| Compound | Symmetry | Case | Method | Remark | Result | observed |
|---|---|---|---|---|---|---|
| Au2InAg2Sb | P-4m2 | - | DFT (PBEsol) | - | density of states within about 0.2 eV of the Fermi level 0.350 states/eV per atom; Drude plasma energy (mean over directions) 5.759 eV; Drude plasma energy (in the basal plane) 5.998 eV; Drude plasma energy (along c) 5.247 eV; resistivity times mean free path, ρλ (mean over directions) 14.26 10⁻¹⁶ Ω m²; resistivity times mean free path, ρλ (in the basal plane) 13.10 10⁻¹⁶ Ω m² | - |
| Ag2AuCu2 | Cm | - | PET-OMAD-S (machine-learned potential) | - | shear modulus (Hill average) 33.42 GPa; Young's modulus (Hill average) 92.82 GPa; highest zone-centre vibration of the computed cell 187.2 cm⁻¹; energy of mixing from Au3Cu2 and Ag3Cu2 in the C2/m structure -19.41 meV/atom; Poisson's ratio (Hill average) 0.389; longitudinal speed of sound in a polycrystal 3.875 km/s | - |
| monoclinic RbKO2 | No. 15 | - | DFT (PBEsol) | - | volume 20 Å³/atom | - |
| orthorhombic WNi2 | No. 63 | - | r²SCAN-L | doubtful: it includes the strain energy of another functional's geometry | energy of formation -0.1 eV/atom | - |
| tetragonal BaCo2C2 | No. 139 | - | MS1 | - | density of states within about 0.2 eV of the Fermi level 0.289 states/eV per atom | - |
| AgAl3 | Cmcm | - | DFT (r2SCAN) | - | density of states within about 0.2 eV of the Fermi level 0.351 states/eV per atom | - |
| RbKAg2Se2 | P4mm | - | PBEsol+D3(BJ)-ATM | - | calculated band gap 0.4 eV | - |
| chalcopyrite MgSiAs2 | - | -3% (110) biaxial strain | DFT (LDA) | - | volume 22 Å³/atom | - |
| rhombohedral Se4O9 | No. 148 | -3% (0001) biaxial strain | vdW-DF3-opt1 | - | energy relative to the unstrained cell 14.68 meV/atom; mean in-plane stress, positive in tension -6.642 GPa | - |
| monoclinic Sn3S4Se2 | No. 12 | uniaxial [010] strain of -3% | HSE12 | - | calculated smallest direct gap 2.057 eV | - |
| Ti4In2CO | P-3m1 | - | DFT (PBEsol) | - | bulk modulus 142 GPa | - |
| WNbMo4 | P-3m1 | - | hybrid DFT (HSE06) | without LO-TO splitting | top optical phonon 258 cm-1 | - |
| trigonal GaAlTeS | No. 156 | - | PET-OMAD-S+D3(BJ) (machine-learned potential) | - | volume 24 Å³/atom | - |
| hexagonal LiSrBi | No. 194 | - | HSE06+BSE | - | median energy of the optical transitions 2.684 eV | - |
| monoclinic ZnCdSSe | No. 8 | under 1.5 GPa | DFT (r2SCAN) | - | lowest optical phonon at the zone centre (negative if imaginary) 38.49 cm⁻¹; mean electronic relative permittivity 5.871; long-wavelength refractive index (mean over directions) 2.423 | - |
| orthorhombic InSnSb2 | No. 65 | - | hybrid DFT (HSE06) | - | volume 28 Å³/atom | - |
| PbSnTe2 | R3m | - | revPBE0 | - | volume 36 Å³/atom | - |
| orthorhombic Mn2SnS4 | No. 65 | - | hybrid DFT (HSE06) | - | volume 20 Å³/atom | - |
| tetragonal Mg5Zn2O7 | No. 139 | under 2.5 GPa | PET-MAD-S 1.6+D3(BJ) (machine-learned potential) | - | volume 9 Å³/atom | - |
| tetragonal Ti2V2GeSi | No. 99 | - | HISS | - | volume 14 Å³/atom | - |
| trigonal Hg2SeTe | No. 156 | uniaxial [1-100] strain of +2.25% | DFT (PBEsol) | - | lowest optical phonon at the zone centre (negative if imaginary) 17.00 cm⁻¹ | - |
| CdAl4As4S | R3m | - | DFT (PBEsol) | - | energy of formation -0.5 eV/atom | - |
| triclinic ScO2 | No. 2 | - | DFT (r2SCAN) | - | lowest optical phonon at the zone centre (negative if imaginary) 98.16 cm⁻¹ | - |
| rhombohedral AlN | No. 160 | - | PET-OMat-S+D3(BJ) (machine-learned potential) | - | mean lattice thermal conductivity at 300 K 224.1 W/(m K); lattice thermal conductivity across the c axis at 300 K 247.7 W/(m K); lattice thermal conductivity along the c axis at 300 K 176.8 W/(m K); mean lattice thermal conductivity at 300 K with a single isotope of each element 224.3 W/(m K) | AlN (P63mc): thermal conductivity = 170 W/(m K) (manufacturer's data), thermal conductivity = 285 W/(m K) (300 K) |
| MgPd2In3 | P6/mmm | - | vdW-DF-C09 | - | lowest optical phonon at the zone centre (negative if imaginary) -61.17 cm⁻¹ | - |
| orthorhombic TiPdSi2 | No. 31 | - | DFT (PBEsol) | without LO-TO splitting | top optical phonon 393 cm-1 | - |
| tetragonal PoGa2S4 | No. 87 | - | DFT (r2SCAN) | - | lattice constant a 7.523 Å; lattice constant c 6.154 Å; density 4.545 g/cm³; mean distance to the nearest neighbour 2.366 Å; shortest distance from S to its first shell of neighbours 2.298 Å; longest distance from S to its first shell of neighbours 2.298 Å | - |
| Zr3S5Te | P3m1 | - | r²SCAN+D3(BJ) | - | lowest optical phonon at the zone centre (negative if imaginary) 22.05 cm⁻¹ | - |
| rhombohedral GePTe3 | No. 148 | - | r²SCAN+D3(BJ) | doubtful: it relaxed to a cell whose proportions differ from the given one's by over 8%; without LO-TO splitting | top optical phonon 298 cm-1 | - |
| monoclinic BiSb3Te6 | No. 8 | - | PET-OMAD-S+D3(BJ) (machine-learned potential) | - | volume 31 Å³/atom | - |
| Hf2TiSiO8 | I-4m2 | at 6 GPa | DFT (PBEsol) | - | volume 11 Å³/atom | - |
| tetragonal InBSb2 | No. 115 | - | PET-OMat-S (machine-learned potential) | - | energy of formation 0.4 eV/atom | - |